Simulation summary

DFT-r2SCAN predicts that HfNi2Si in P6_3/mmc has a formation energy of -0.76 eV/atom.